In experiments on PbFCl (P4/nmm), a = 4.106, c = 7.226 Å (matlockite) and the density is 7.12 g/cm³ (matlockite, measured specific gravity). With HSE06, we obtain for matlockite (PbFCl) (P4/nmm) a lattice constant a of 4.115 Å, a lattice constant c of 7.336 Å, a density of 6.995 g/cm³ and a mean distance to the nearest neighbour of 2.729 Å.